Within HSE, a neutral vacancy on the La sublattice in La1 P2 Rh2 in P3₂21, No. 154 (supercell of 30 atoms) is found to have a DOS within ~0.4 eV of EF of 0.375 states/eV per atom. A neutral vanadium-on-Si antisite (next to 8 Mo and 2 Si) in Mo8 Si6 Ta1 V1 in C2, No. 5 (supercell of 32 atoms) was studied in vdW-DF-cx, where its DOS within ~0.4 eV of EF equals 0.692 states/eV per atom. Within BEEF-vdW, a neutral Nb-on-W antisite in TiNbWN3 in P3m1 (24-atom cell) is found to have a DOS within ~0.4 eV of EF of 0.324 states/eV per atom. Within r2SCAN+rVV10, a neutral vacancy on the N sublattice in Cr2 N1 Rh1 in P6̄m2, No. 187 (supercell of 36 atoms) is found to have a DOS within ~0.4 eV of EF of 0.915 states/eV per atom.